DFT results

| crystal | case | method | length of the N-H bond before it breaks [Å] |
|---|---|---|---|
| H-covered (000-1) surface of AlN | reaction H* → H(g) (desorption of a radical) at a surface N atom, 3/4 ML H, 1.00 nm² supercell | r2SCAN+rVV10 | 1.02 |